Calculations on orthorhombic Al<sub>3</sub>GaSc<sub>2</sub> (#25) with MACE-MPA-0 (machine-learned potential) yield a bulk modulus B<sub>0</sub> of 78 GPa.
Calculations on cubic BaF<sub>2</sub> ((110) plane strained biaxially by +1.6%) with r2SCAN meta-GGA yield an energy difference ΔE with respect to the unstrained lattice of 2.477 meV per atom and a direction-averaged in-plane stress σ<sub>ip</sub> (positive for tension) of 1.540 GPa.
Calculations on VRh2Ir (P4/mmm) with r2SCAN meta-GGA yield a volume of 14 Å3/atom.
Calculations on orthorhombic GaAl<sub>4</sub>N<sub>5</sub> (#71) ((001) plane strained biaxially by -2.4%) with r2SCAN meta-GGA yield a volume of 8 Å3/atom.
With WC, we obtain for Ti4PtCu (Cmmm) an average DOS within approximately ±0.4 eV of the Fermi level of 0.850 states/eV per atom.
With GW (G0W0 from PBEsol), we obtain for tetragonal HfZrBa<sub>2</sub>O<sub>6</sub> (#123) a theoretical band gap of 4.9 eV.
Calculations on tetragonal Cu<sub>3</sub>RhTi<sub>4</sub> (#99) with MACE-MPA-0 (machine-learned potential) (remark: without LO-TO splitting) yield a highest-frequency Γ mode without LO–TO splitting of 278 cm^-1.
With DFT (PBEsol), we obtain for tetragonal Co<sub>3</sub>Ni<sub>2</sub>Cu (#123) (constrained to the PtNi<sub>2</sub>Co<sub>3</sub> lattice) (remark: without LO-TO splitting) a highest-frequency Γ mode without LO–TO splitting of 245 cm^-1.
Calculations on AuAgIn3Sn (Pmm2) (at 3 GPa) with HISS yield an average DOS within approximately ±0.2 eV of the Fermi level of 0.264 states/eV per atom.
With r2SCAN meta-GGA, we obtain for Pt2NiGa (P4/mmm) (+4.5% shear strain between [001] and [100]) a lowest zone-center optical phonon frequency (negative if imaginary) of 67.48 cm^-1.
Calculations on tetragonal SnInCu<sub>2</sub>Au<sub>2</sub> (#107) with HISS yield a bulk modulus B<sub>0</sub> of 103 GPa.
Calculations on tetragonal HgMgSe<sub>2</sub> (#115) with TM yield a ΔE<sub>mix</sub> vs. F-43m MgSe and F-43m HgSe of 7.966 meV per atom.
With HSE06 hybrid DFT, we obtain for NaScCuAgCl6 (R3) a volume of 24 Å3/atom.
Calculations on B20 RuGe with HSE06 hybrid DFT yield a volume of 14 Å3/atom.
With HSE06+D3(BJ), we obtain for HfZrTiO6 (P3m1) an E<sub>form</sub> of -3.2 eV atom⁻¹.
With vdW-DF2, we obtain for orthorhombic GaZn<sub>2</sub>AgBa (#44) (3 GPa) an average DOS within approximately ±0.2 eV of the Fermi level of 0.547 states/eV per atom.
With SCAN+rVV10, we obtain for rhombohedral SnLa<sub>2</sub>PbO<sub>6</sub> (#146) a theoretical direct band gap of 3.186 eV.
With vdW-DF-C09, we obtain for ScSb2 (I4/mcm) a volume of 25 Å3/atom.
With OFR2, we obtain for monoclinic MoYO<sub>4</sub> (#15) a magnetic moment of 0.2 μB/atom.
Calculations on cubic Al<sub>7</sub>Co (#225) with DFT (PBEsol) yield a lowest zone-center optical phonon frequency (negative if imaginary) of 87.31 cm^-1.
Calculations on rhombohedral Al<sub>3</sub>PO<sub>7</sub> (#160) with PET-OMat-S (machine-learned potential) yield a bulk modulus B<sub>0</sub> of 170 GPa.
Calculations on Hg2MgZn3S6 (Cm) with HSE06 hybrid DFT yield a volume of 22 Å3/atom.
Calculations on triclinic Cr<sub>2</sub>MnSe<sub>4</sub> (#2) ((001) plane strained biaxially by -3%) with r2SCAN meta-GGA yield a magnetic moment of 0.0 μB/atom.
Calculations on tetragonal CaGe<sub>2</sub>Al<sub>2</sub> (#129) with r2SCAN meta-GGA yield a D<sub>calc</sub> of 3.783 g/cm³, an avg. NN distance r<sub>NN</sub> of 2.693 Å, an a-axis length of 4.664 Å, a c of 9.658 Å and a mean first-shell distance at the Ge site of 2.595 Å.
With DFT (PBEsol), we obtain for tetragonal ZnAgCdPt (#99) an E<sub>form</sub> of -0.2 eV atom⁻¹.
With DD-r2SCANH, we obtain for rhombohedral Mg<sub>3</sub>HgTeSe<sub>3</sub> (#160) a theoretical band gap of 2.4 eV.
Calculations on tetragonal TaNaCs<sub>2</sub>Se<sub>4</sub> (#121) with MACE-MPA-0+D3(BJ) (machine-learned potential) yield a bulk modulus B<sub>0</sub> of 19 GPa.
Calculations on BaSeSO6 (R3) (+1.6% biaxial strain in the (0001) plane) with PET-OMAD-S+D3(BJ) (machine-learned potential) (remark: without LO-TO splitting) yield a highest-frequency Γ mode without LO–TO splitting of 1221 cm^-1.
Calculations on tetragonal HgW<sub>8</sub> (#139) (+2.4% axial strain in the [001] direction) with r2SCAN meta-GGA yield an a-axis length of 9.553 Å, a c of 3.256 Å, a D<sub>calc</sub> of 18.68 g/cm³, an avg. NN distance r<sub>NN</sub> of 2.717 Å, a d<sub>min</sub>(W–first shell) of 2.631 Å and a longest W–X distance (X = first-shell neighbor) of 3.315 Å.
With DFT-LDA, we obtain for CdMg3TeSSe2 (Amm2) an electron effective mass m* of 0.16 mₑ.
Calculations on tetragonal ZrSc<sub>2</sub>MgO (#123) with HSE06 hybrid DFT yield a bulk modulus B<sub>0</sub> of 102 GPa.
With PET-OMat-S (machine-learned potential), we obtain for monoclinic AlGaB<sub>2</sub>P<sub>4</sub> (#6) a polycrystalline shear modulus in the Voigt-Reuss-Hill approximation of 70.42 GPa, a Hill-averaged Young's modulus of 172.6 GPa, a Poisson's ratio (Hill) of 0.226, an empirical-model Hv of 10.63 GPa, a longitudinal wave speed c<sub>L</sub> in a polycrystal of 7.982 km s⁻¹ and a transverse sound velocity v<sub>t</sub> of the polycrystalline aggregate of 4.750 km s⁻¹.